At the ωB97M-V/C-PCM//B3LYP-D4 level, aqueous-phase Zr–O bond scission via O-attack of NH$_{2}$OH on the ZrO$_{2}$ model cluster Zr(OH)$_{3}$-OZr(OH)$_{3}$ (adduct-free direct pathway, 1 M etchant, 3 added explicit waters) (remark: this method missed its lab check; the change with temperature is unreliable; the metal has fewer neighbors than in many solids, so may react far more easily than its film; the metal may hold too few waters; ωB97M-V's barriers on metals are below measured ones; forms with a further bridge, which can be much lower, were left out) shows a log10 of the Eyring rate per bond in s⁻¹ (80 °C, 1 mol/L of etchant) of 2.7.

At the r2SCAN-D4/SMD//B3LYP-D4 level, the aqueous cleavage of the Si-N bond of SiF2-NH in the ring SiF2NH(SiH2NH)2 (a cluster model of silicon nitride) by HF2⁻ (3 further explicit waters, etchant at 1 mol/L, associative path) (remark: this method missed its lab check; the change with temperature is unreliable; ωB97M-V's Si-N barriers are far below those from measured etch rates) shows a log10 of the Eyring rate per bond in s⁻¹ (80 °C, 1 mol/L of etchant) of 3.1.

According to ωB97M-V/C-PCM//B3LYP-D4, the aqueous cleavage of the Ta-O bond of TaO(OH)2-OTaO(OH)2 (a cluster model of Ta2O5) by H3PO4 (3 further explicit waters, etchant at 1 mol/L, a path on which the metal first binds the new group) (remark: this method missed its lab check; the change with temperature is unreliable; the metal has fewer neighbors than in many solids, so may react far more easily than its film; the metal may hold too few waters; ωB97M-V's barriers on metals are below measured ones; forms with a further bridge, which can be much lower, were left out) has a log10 of the Eyring rate per bond in s⁻¹ (80 °C, 1 mol/L of etchant) of 1.0 and a log10 of the Eyring rate per bond in s⁻¹ (160 °C, 1 mol/L of etchant) of 3.1.

At the r2SCAN-D4/SMD//B3LYP-D4 level, the aqueous cleavage of the Ge-H bond of Ge(GeH3)F2-H (a cluster model of germanium) by HF2⁻ (3 further explicit waters, etchant at 1 mol/L, associative path) (remark: this method missed its lab check; the change with temperature is unreliable; ωB97M-V's barriers for Ge and SiGe are far above those from measured etch rates) shows a log10 of the Eyring rate per bond in s⁻¹ (80 °C, 1 mol/L of etchant) of 0.2.

According to PBE0-D3(BJ)/SMD//B3LYP-D4, the reaction in which peracetic acid oxidizes the Si–Ge bond of the SiGe model cluster Si(GeH$_{3}$)$_{2}$F–GeH$_{3}$ in water (with 3 extra water molecules treated explicitly, 1 mol L⁻¹ etchant, oxidation via a multistep mechanism) (remark: this method missed its lab check; the change with temperature is unreliable; ωB97M-V's barriers for Ge and SiGe are far above those from measured etch rates) has a log10 of the Eyring rate per bond in s⁻¹ (80 °C, 1 mol/L of etchant) of 0.9.

According to LC-ωPBE-D3(BJ)/SMD//B3LYP-D4, Si–N bond cleavage in Si(OH)$_{3}$-N(CH$_{3}$)$_{2}$ (a cluster model of SiCN) by HF together with H$_{3}$O⁺ in aqueous solution (associative route in 1 M pre-associated etchant with 3 extra explicit solvent waters) (remark: this method missed its lab check; the change with temperature is unreliable; ωB97M-V's Si-N barriers are far below those from measured etch rates) has a log10 of the Eyring rate per bond in s⁻¹ (80 °C, 1 mol/L of preassociated etchant) of 6.9.

At the DLPNO-CCSD(T)/CBS//B3LYP-D4 plus ωB97M-V/SMD solvation level, the aqueous Si-Si bond oxidation reaction SiH(SiH$_{3}$)F-SiH$_{3}$ + H$_{2}$O$_{2}$ (cluster model of silicon) (with 3 extra water molecules treated explicitly, 1 mol L⁻¹ etchant, oxidation via a multistep mechanism) (remark: this method missed its lab check; the change with temperature is unreliable) shows a log10 of the Eyring rate per bond in s⁻¹ (80 °C, 1 mol/L of etchant) of -0.6.

According to PBE0-D3(BJ)/SMD//B3LYP-D4, the aqueous Si(OH)$_{2}$F-H + H2O reaction (Si-H cleavage) (neat H₂O, associative path, 3 added explicit H₂O) (remark: this method missed its lab check; the change with temperature is unreliable) has a log10 of the Eyring rate per bond in s⁻¹ (80 °C, in pure water) of 0.3 and a log10 of the Eyring rate per bond in s⁻¹ (160 °C, in pure water) of 1.0.

According to PBE0-D3(BJ)/SMD//B3LYP-D4, the aqueous cleavage of the Si-Si bond of Si(SiH3)(OH)2-SiH3 (a cluster model of silicon) by water (helped by H3PO4) (3 further explicit waters, etchant at 1 mol/L, direct path with no adduct) (remark: this method missed its lab check; the change with temperature is unreliable) has a log10 of the Eyring rate per bond in s⁻¹ (80 °C, 1 mol/L of etchant) of -2.1 and a log10 of the Eyring rate per bond in s⁻¹ (160 °C, 1 mol/L of etchant) of -1.2.

According to DLPNO-CCSD(T)/CBS//B3LYP-D4 plus ωB97M-V/SMD solvation, Si–Si bond rupture in aqueous medium with NH$_{3}$ as the etching species (silicon represented by the cluster Si(SiH$_{3}$)$_{2}$(OH)–SiH$_{3}$) (adduct-free direct pathway, 1 M etchant, 3 added explicit waters) (remark: this method missed its lab check; the change with temperature is unreliable) has a log10 of the Eyring rate per bond in s⁻¹ (80 °C, 1 mol/L of etchant) of -8.6.

At the LC-ωPBE-D3(BJ)/SMD//B3LYP-D4 level, the aqueous oxidation of the Si-H bond of Si(SiH3)3-H (a cluster model of silicon) by H2O2 (3 further explicit waters, etchant at 1 mol/L, multistep oxidation) (remark: this method missed its lab check; the change with temperature is unreliable) shows a log10 of the Eyring rate per bond in s⁻¹ (80 °C, 1 mol/L of etchant) of -14.2.

At the PBE0-D3(BJ)/SMD//B3LYP-D4 level, Si-Si scission by OH⁻(aq) (Si model cluster: Si(SiH$_{3}$)$_{2}$(OH)-SiH$_{3}$) (plus 3 explicit H2O, etchant conc. 1 M, proceeding associatively) (remark: this method missed its lab check; the change with temperature is unreliable) shows a log10 of the Eyring rate per bond in s⁻¹ (80 °C, 1 mol/L of etchant) of 4.3.

According to ωB97M-V/C-PCM//B3LYP-D4, the wet-etch reaction in which liquid water breaks the Si-Si bond of silicon modeled as a SiH(SiH$_{3}$)F-SiH$_{3}$ cluster (neat H₂O, associative path, 3 added explicit H₂O) (remark: this method missed its lab check; the change with temperature is unreliable) has a log10 of the Eyring rate per bond in s⁻¹ (80 °C, in pure water) of -3.5 and a log10 of the Eyring rate per bond in s⁻¹ (160 °C, in pure water) of -1.9.

According to LC-ωPBE-D3(BJ)/SMD//B3LYP-D4, the cleavage of the Si–O bond by aqueous F⁻ in the Si(OSiH$_{3}$)$_{2}$Cl-OSiH$_{3}$ cluster model of SiO$_{2}$ (plus 3 explicit H2O, etchant conc. 1 M, proceeding associatively) (remark: this method missed its lab check; the change with temperature is unreliable; a lower path may exist) has a log10 of the Eyring rate per bond in s⁻¹ (80 °C, 1 mol/L of etchant) of -3.6.

According to LC-ωPBE-D3(BJ)/SMD//B3LYP-D4, NH$_{2}$O⁻-induced Ge–Ge cleavage of GeH$_{2}$(GeH$_{3}$)-GeH$_{3}$ in water (cluster model for Ge) (adduct-free direct pathway, 1 M etchant, 3 added explicit waters) (remark: this method missed its lab check; the change with temperature is unreliable; ωB97M-V's barriers for Ge and SiGe are far above those from measured etch rates) has a log10 of the Eyring rate per bond in s⁻¹ (80 °C, 1 mol/L of etchant) of -7.4.

According to PBE0-D3(BJ)/SMD//B3LYP-D4, the cleavage of the Si–O bond by H$_{2}$O$_{2}$ (O–O bond retained) in water for the Si(OSiH$_{3}$)$_{3}$-OH cluster model of SiO$_{2}$ (plus 3 explicit H2O, etchant conc. 1 M, proceeding associatively) (remark: this method missed its lab check; the change with temperature is unreliable) has a log10 of the Eyring rate per bond in s⁻¹ (80 °C, 1 mol/L of etchant) of -1.4.

At the LC-ωPBE-D3(BJ)/SMD//B3LYP-D4 level, Ge–Si bond oxidation in Ge(SiH$_{3}$)(OH)$_{2}$-SiH$_{3}$ (SiGe model cluster) by aqueous HO$_{2}$⁻ (multi-step oxidation in 1 M etchant, no added explicit water molecules) (remark: this method missed its lab check; the change with temperature is unreliable; with so few waters the separated reactants lie too high, so the etchant seems too reactive; ωB97M-V's barriers for Ge and SiGe are far above those from measured etch rates) shows a log10 of the Eyring rate per bond in s⁻¹ (80 °C, 1 mol/L of etchant) of 5.1.

At the PBE0-D3(BJ)/SMD//B3LYP-D4 level, the aqueous SiF$_{2}$O(SiH$_{2}$O)$_{2}$ + H$_{3}$PO$_{4}$ ring-opening reaction (Si–O scission at SiF$_{2}$-O, cluster model of strained SiO$_{2}$) (plus 3 explicit H2O, etchant conc. 1 M, proceeding associatively) (remark: this method missed its lab check; the change with temperature is unreliable) shows a log10 of the Eyring rate per bond in s⁻¹ (80 °C, 1 mol/L of etchant) of 4.3 and a log10 of the Eyring rate per bond in s⁻¹ (160 °C, 1 mol/L of etchant) of 3.9.

According to PBE0-D3(BJ)/SMD//B3LYP-D4, the aqueous cleavage of the B-O bond of B(OH)2-OSi(OH)3 (a cluster model of borosilicate glass) by HF with H3PO4 (3 further explicit waters, etchant at 1 mol/L, its parts already together, associative path) (remark: this method missed its lab check; the change with temperature is unreliable) has a log10 of the Eyring rate per bond in s⁻¹ (80 °C, 1 mol/L of preassociated etchant) of 4.1 and a log10 of the Eyring rate per bond in s⁻¹ (160 °C, 1 mol/L of preassociated etchant) of 3.6.

At the r2SCAN-D4/SMD//B3LYP-D4 level, the aqueous oxidation of the Ge-Ge bond of Ge(GeH3)(OH)2-GeH3 (a cluster model of germanium) by peracetic acid with HF (microsolvated by 3 additional waters, 1 M etchant with its components preassociated, oxidation via a stepwise route) (remark: this method missed its lab check; the change with temperature is unreliable; B3LYP-D4 and ωB97M-V disagree, so the saddle may be misplaced; ωB97M-V's barriers for Ge and SiGe are far above those from measured etch rates) shows a log10 of the Eyring rate per bond in s⁻¹ (80 °C, 1 mol/L of preassociated etchant) of 3.5.

At the r2SCAN-D4/SMD//B3LYP-D4 level, the aqueous cleavage of the Si-O bond of Si(OH)2-O in the ring Si(OH)2O(SiH2O)2 (a cluster model of strained SiO2) by OH⁻ (3 further explicit waters, etchant at 1 mol/L, associative path) (remark: this method missed its lab check; the change with temperature is unreliable) shows a log10 of the Eyring rate per bond in s⁻¹ (80 °C, 1 mol/L of etchant) of 4.5.

At the ωB97M-V/C-PCM//B3LYP-D4 level, the aqueous cleavage of the Ge-O bond of Ge(OH)3-OGe(OH)3 (a cluster model of GeO2) by HCl (3 further explicit waters, etchant at 1 mol/L, its parts already together, associative path) (remark: this method missed its lab check; the change with temperature is unreliable) shows a log10 of the Eyring rate per bond in s⁻¹ (80 °C, 1 mol/L of preassociated etchant) of 8.2.

At the r2SCAN-D4/SMD//B3LYP-D4 level, the aqueous cleavage of the In-O bond of In(OH)2(H2O)-OGa(OH)2(H2O) (a cluster model of an oxide of In, Ga, Zn or Sn, such as IGZO or ITO) by HCl (3 further explicit waters, etchant at 1 mol/L, its parts already together, a path on which the metal first binds the new group) (remark: this method missed its lab check; the change with temperature is unreliable; the metal has fewer neighbors than in many solids, so may react far more easily than its film; the metal may hold too few waters; ωB97M-V's barriers on metals are below measured ones; forms with a further bridge, which can be much lower, were left out) shows a log10 of the Eyring rate per bond in s⁻¹ (80 °C, 1 mol/L of preassociated etchant) of 7.0.

At the DLPNO-CCSD(T)/CBS//B3LYP-D4 plus ωB97M-V/SMD solvation level, the aqueous cleavage of the B-O bond of B(OH)2-OSi(OH)3 (a cluster model of borosilicate glass) by acid hydrolysis with H3O⁺ (3 further explicit waters, etchant at 1 mol/L, associative path) (remark: this method missed its lab check; the change with temperature is unreliable; probably too high, as the hydronium must stay beside the bond) shows a log10 of the Eyring rate per bond in s⁻¹ (80 °C, 1 mol/L of etchant) of -1.2 and a log10 of the Eyring rate per bond in s⁻¹ (160 °C, 1 mol/L of etchant) of -0.5.